According to ωB97M-V//ωB97X-D3(BJ), the gas-phase dissociation TeMe(SMe) → Te(SMe) + CH3 (remark: not checked against measurements) has a bond dissociation energy at 0 K of 2.14 eV. At the r²SCAN-D4//ωB97X-D3(BJ) level, the vapor-phase elimination of atomic Br from SiClBr$_{3}$ to give SiClBr$_{2}$ (remark: not checked against measurements) shows a bond dissociation energy at 0 K of 3.70 eV. According to CCSD(T)//ωB97X-D3(BJ), the gas-phase dissociation GeMe2Br2 → GeMeBr2 + CH3 (remark: not checked against measurements) has a bond dissociation energy at 0 K of 3.36 eV. At the ωB97M-V//ωB97X-D3(BJ) level, the gas-phase dissociation PtCl(CO) → PtCl + CO (remark: not checked against measurements) shows a bond dissociation energy at 0 K of 2.44 eV. According to PBE0-D3(BJ)//ωB97X-D3(BJ), the gas-phase dissociation iPr-amd → (CH3)2CHNCNCH(CH3)2 + CH3 (parent molecule: the neutral radical of the N,N'-diisopropylacetamidinato ligand) (remark: not checked against measurements) has a bond dissociation energy at 0 K of 1.12 eV. According to PBE0-D3(BJ)//ωB97X-D3(BJ), the gas-phase dissociation ZnCl(NEtMe) → Zn(NEtMe) + Cl (remark: not checked against measurements) has a bond dissociation energy at 0 K of 4.57 eV. According to B2GP-PLYP-D3(BJ)//ωB97X-D3(BJ), the gas-phase dissociation GaH2(SiMe3) → GaH2 + SiMe3 (remark: not checked against measurements) has a bond dissociation energy at 0 K of 2.97 eV. According to r²SCAN-D4//ωB97X-D3(BJ), the vapor-phase elimination of atomic Cl from NbF$_{2}$Cl to give NbF$_{2}$ (remark: not checked against measurements) has a bond dissociation energy at 0 K of 4.44 eV.